First-principles data

- ZrNi/6H-SiC(0001) contact: DFT (r2SCAN) interface energy 1.23 J m-2
- ZnSe(110)/AlGaAs2(112) [zincblende (110)] heterojunction, coincidence cell 2: r²SCAN+rVV10 (remark: not checked against measurements) valence band discontinuity ΔEv (positive if higher in ZnSe) -0.60 eV, conduction band discontinuity ΔEc (positive if higher in ZnSe) -0.20 eV
- AuZn electrode on ZrO2: DFT (r2SCAN) (remark: a learned potential made the glass; this method failed a lab check: effective work function on HfO₂) effective work function of the metal on the dielectric 4.035 eV
- R-3m PdCoO2(0001) on Cm B4C(010): r²SCAN+rVV10 with HSE06 band edges (remark: this method failed a lab check: a barrier's change between two metals on one substrate) Schottky barrier Φn 2.37 eV, Schottky barrier Φp 1.41 eV
- Fm-3m HfO2(111) on Pnma GeS(100): r²SCAN+rVV10 interface separation energy 0.37 J m-2, shortest nearest-neighbor distance across the interface 2.95 angstrom, interface dipole Δ 0.05 eV
- SiTe2(01-11) on top of CaH2(011): r²SCAN+rVV10 with HSE06 band edges (remark: this method failed a lab check: a barrier's change between two metals on one substrate) Schottky barrier Φn 2.51 eV, Schottky barrier Φp 1.62 eV
- AgCl(100) with a Ge(100) overlayer: r²SCAN+rVV10 interface separation energy 1.23 J m-2, shortest nearest-neighbor distance across the interface 2.54 angstrom, interface dipole Δ -0.69 eV
- Ca(100) on top of Y2SiO5(11-1): r²SCAN+rVV10 with HSE06 band edges (remark: this method failed a lab check: a barrier's change between two metals on one substrate) Schottky barrier Φn 1.17 eV, Schottky barrier Φp 5.39 eV
- Sb2Te3 on MgPSe3: r²SCAN+rVV10 with HSE06 band edges (remark: this method failed a lab check: barrier for holes) valence band discontinuity ΔEv (positive if higher in MgPSe3) -1.435 eV
- P63/mmc La(0001) on Pm-3m YPt3(111): r²SCAN+rVV10 interface separation energy 3.30 J m-2, shortest nearest-neighbor distance across the interface 2.69 angstrom, work function difference (La minus YPt3) -1.00 eV
- 2L-LuBiTe3: r²SCAN+rVV10 normal stiffness 36.2 GPa/nm, shear stiffness 12.1 GPa/nm, z_min(upper-layer nuclei) − z_max(lower-layer nuclei) 3.261 angstrom
- Cu2HgSiS4(110) with a TaSi2(10-10) overlayer: r²SCAN+rVV10 shortest nearest-neighbor distance across the interface 2.31 angstrom, interface dipole Δ -0.86 eV
- Pm-3m HfIr3(111) on P63/mmc Sc2O2S(0001): r²SCAN+rVV10 shortest nearest-neighbor distance across the interface 2.12 angstrom, interface dipole Δ 1.17 eV
- Au(001) on ThO2(111) (fluorite structure): r²SCAN+rVV10 with HSE06 band edges Schottky barrier Φn 3.09 eV
- Zr5Si3(0001) on top of GaGeTe(0001): r²SCAN+rVV10 with HSE06 band edges (remark: this method failed a lab check: a barrier's change between two metals on one substrate) Schottky barrier Φn 0.91 eV, Schottky barrier Φp -0.10 eV
- SnSe2(0001) with a V6C5(0001) overlayer: r²SCAN+rVV10 shortest nearest-neighbor distance across the interface 1.86 angstrom, interface dipole Δ 0.05 eV
- YH2(111) with a NbC(100) overlayer: r²SCAN+rVV10 interface separation energy 2.02 J m-2, shortest nearest-neighbor distance across the interface 2.05 angstrom, work function difference (NbC minus YH2) 0.83 eV
- R-3m Ba2NF(10-14) on Pa-3 PtP2(100): r²SCAN+rVV10 interface separation energy 1.81 J m-2, shortest nearest-neighbor distance across the interface 1.67 angstrom, interface dipole Δ -4.22 eV
- WN(0001) with an Y3Ge4(001) overlayer: r²SCAN+rVV10 interface separation energy 3.98 J m-2, shortest nearest-neighbor distance across the interface 2.50 angstrom, work function difference (Y3Ge4 minus WN) -1.22 eV
- GaP0.9375As0.0625/Al0.75In0.25P heterojunction on a (001) GaP substrate: HSE06 with spin–orbit coupling conduction band discontinuity ΔEc (positive if higher in Al0.75In0.25P) -0.484 eV, valence band discontinuity ΔEv (positive if higher in GaP0.9375As0.0625) 0.347 eV, calculated bandgap of GaP0.9375As0.0625 2.154 eV, calculated bandgap of Al0.75In0.25P 2.017 eV
- InNbO4(010) with a ScSi(001) overlayer: r²SCAN+rVV10 (remark: this method failed a lab check: work of separation) interface separation energy 1.69 J m-2
- CaSnO3/SrTiO3 on SrTiO3(001): a dielectric-dependent hybrid with spin–orbit coupling (remark: this method failed a lab check: barrier for electrons) conduction band discontinuity ΔEc (positive if higher in SrTiO3) -0.633 eV
- crystalline Tc on amorphous HfSiO4: DFT (r2SCAN) (remark: a learned potential made the glass; this method failed its lab check) effective work function of the metal on the dielectric 4.539 eV
- NbRh3/diamond(001) contact: r²SCAN with HSE06 band edges (remark: this method failed its lab check) Schottky barrier Φn 4.22 eV, Schottky barrier Φp 1.07 eV
- TaAl3/AlGaN2(0001) contact: r²SCAN with HSE06 band edges (remark: this method failed its lab check) Schottky barrier Φn 1.58 eV, Schottky barrier Φp 2.60 eV
- TiAlN2(001) [rock salt (100)] on top of ZnSe(110): r²SCAN+rVV10 with HSE06 band edges (remark: this method failed a lab check: a barrier's change between two metals on one substrate) Schottky barrier Φn 0.09 eV, Schottky barrier Φp 2.25 eV
- R-3 Pd20Te7(01-12) on Pnma YScO3(001): r²SCAN+rVV10 with HSE06 band edges (remark: this method failed a lab check: a barrier's change between two metals on one substrate) Schottky barrier Φn 3.79 eV, Schottky barrier Φp 2.51 eV
- MoSi2(110)/ML GaTe contact: r²SCAN+rVV10 with HSE06 band edges (remark: this method failed a lab check: a barrier's change between two contacts, against spectra) Schottky barrier Φn 0.438 eV, Schottky barrier Φp 1.685 eV
- VN on 4H-SiC(000-1): r²SCAN with HSE06 band edges (remark: this method failed its lab check) Schottky barrier Φn 2.42 eV, Schottky barrier Φp 0.71 eV
- Ag2SiO3(001)/Ag2O(110) heterojunction: r²SCAN+rVV10 with HSE06 band edges valence band discontinuity ΔEv (positive if higher in Ag2SiO3) -0.54 eV, conduction band discontinuity ΔEc (positive if higher in Ag2SiO3) 0.45 eV
- Hf/InGaAs2(001) contact: DFT (r2SCAN) interface energy -0.77 J m-2
- Ru3Ba electrode on ZrO2: DFT (r2SCAN) (remark: a learned potential made the glass; this method failed a lab check: effective work function on HfO₂) effective work function of the metal on the dielectric 3.642 eV